Calculations on hexagonal Y₂CuAuO₄ (space group P6̄m2) with r2SCAN meta-GGA yield a largest squared electromechanical coupling factor for thickness-shear vibration of 0.1 %, a maximum e_31,f of a clamped film of 0.08 C/m² and a maximum energy harvesting figure of merit of 0.06 GPa.
Calculations on triclinic Ag₂AlSbS₄ (space group P1) with r2SCAN meta-GGA yield a largest squared electromechanical coupling factor for thickness-shear vibration of 21.3 %, a maximum e_31,f of a clamped film of 0.84 C/m² and a maximum energy harvesting figure of merit of 4.2 GPa.
Calculations on BaGeTeO6 (space group P312) with r2SCAN meta-GGA yield a largest squared electromechanical coupling factor for thickness-shear vibration of 0.2 %, a maximum e_31,f of a clamped film of 0.16 C/m² and a maximum energy harvesting figure of merit of 0.27 GPa.
Calculations on tetragonal Al₂GeTe (space group I4̄2d) with r2SCAN+rVV10 and r2SCAN yield a largest squared electromechanical coupling factor for thickness-shear vibration of 0.8 %, a maximum e_31,f of a clamped film of 0.19 C/m² and a maximum energy harvesting figure of merit of 0.3 GPa.
Calculations on monoclinic LaY₃O₆ (space group C2) with r2SCAN meta-GGA yield a largest squared electromechanical coupling factor for thickness-shear vibration of 0.2 %, a maximum e_31,f of a clamped film of 0.13 C/m² and a maximum energy harvesting figure of merit of 0.1 GPa.
Calculations on monoclinic CaNb₂F₁₂ (space group C2) with r2SCAN+rVV10 and r2SCAN yield a largest squared electromechanical coupling factor for thickness-shear vibration of 1.7 %, a maximum e_31,f of a clamped film of 0.16 C/m² and a maximum energy harvesting figure of merit of 0.48 GPa.
With r2SCAN+U and HSE06, we obtain for rhombohedral Ni₂GaSbO₆ (space group R3) a largest squared electromechanical coupling factor for thickness-shear vibration of 4.1 %, a maximum e_31,f of a clamped film of 0.62 C/m² and a maximum energy harvesting figure of merit of 3.9 GPa.
Calculations on 4H-SnSe2 (space group P63mc) with r2SCAN+rVV10 and r2SCAN yield a largest squared electromechanical coupling factor for thickness-shear vibration of 0.4 %, a maximum e_31,f of a clamped film of 0.08 C/m² and a maximum energy harvesting figure of merit of 0.05 GPa.
Calculations on hexagonal La₃AgSiSe₇ (space group P6₃) with r2SCAN meta-GGA yield a largest squared electromechanical coupling factor for thickness-shear vibration of 3.2 %, a maximum e_31,f of a clamped film of 0.57 C/m² and a maximum energy harvesting figure of merit of 2.2 GPa.
Calculations on orthorhombic Mg₃Ti₂O₇ (space group Cmc2₁) with r2SCAN meta-GGA yield a largest squared electromechanical coupling factor for thickness-shear vibration of 28.5 %, a maximum e_31,f of a clamped film of 3.77 C/m² and a maximum energy harvesting figure of merit of 27.3 GPa.
Calculations on orthorhombic Cu₂HgSiSe₄ (space group Pmn2₁) with r2SCAN meta-GGA yield a largest squared electromechanical coupling factor for thickness-shear vibration of 1.2 %, a maximum e_31,f of a clamped film of 0.34 C/m² and a maximum energy harvesting figure of merit of 0.7 GPa.
Calculations on orthorhombic ordered ZnSn₀.₅Ge₀.₅N₂ (space group Pmn2₁) with r2SCAN meta-GGA yield a largest squared electromechanical coupling factor for thickness-shear vibration of 3.0 %, a maximum e_31,f of a clamped film of 0.73 C/m² and a maximum energy harvesting figure of merit of 5.0 GPa.
Calculations on MgZn7O8 (space group P3m1) with r2SCAN meta-GGA yield a largest squared electromechanical coupling factor for thickness-shear vibration of 15.6 %, a maximum e_31,f of a clamped film of 1.32 C/m² and a maximum energy harvesting figure of merit of 19.7 GPa.
With r2SCAN+rVV10 and r2SCAN, we obtain for monoclinic MgGa₂Te₂Se₂ (space group C2) a largest squared electromechanical coupling factor for thickness-shear vibration of 0.6 %, a maximum e_31,f of a clamped film of 0.19 C/m² and a maximum energy harvesting figure of merit of 0.42 GPa.
Calculations on cubic Hf₃SiO₈ (space group P4̄3m) with r2SCAN meta-GGA yield a largest squared electromechanical coupling factor for thickness-shear vibration of 14.8 %, a maximum e_31,f of a clamped film of 2.11 C/m² and a maximum energy harvesting figure of merit of 25.4 GPa.
Calculations on monoclinic AgZnAsS₃ (space group Cc) with r2SCAN meta-GGA yield a largest squared electromechanical coupling factor for thickness-shear vibration of 1.9 %, a maximum e_31,f of a clamped film of 0.20 C/m² and a maximum energy harvesting figure of merit of 0.35 GPa.